| Formula | Space group | System | Functional | Remark | Result |
|---|---|---|---|---|---|
| Ga2AlAs3 | I-4m2 | - | DFT (r2SCAN) | without LO-TO splitting | highest zone-center phonon frequency 381 cm-1 |
| Mg₂CdZnSe₂S₂ | Amm2 | - | DFT (r2SCAN) | - | density 3.845 g/cm³; mean distance to the nearest neighbour 2.449 Å; lattice constant a 4.085 Å; lattice constant b 8.226 Å; lattice constant c 11.53 Å; mean distance from Se to its 4 nearest neighbours 2.548 Å |
| Sn₂SiGe₅ | Cm | biaxially strained by +1% in the (001) plane | PET-MAD-S 1.6 (machine-learned potential) | - | energy relative to the unstrained cell 1.670 meV/atom; mean in-plane stress, positive in tension 1.047 GPa |
| Pt₂Cu₃Ni₃ | Fmmm | - | MACE-MPA-0 (machine-learned potential) | - | shear modulus (Hill average) 68.90 GPa; Young's modulus (Hill average) 182.7 GPa; highest zone-centre vibration of the computed cell 254.7 cm⁻¹; energy of mixing from PtNi3 and PtCu3 in the Pm-3m structure 40.48 meV/atom; Poisson's ratio (Hill average) 0.326; longitudinal speed of sound in a polycrystal 4.613 km/s |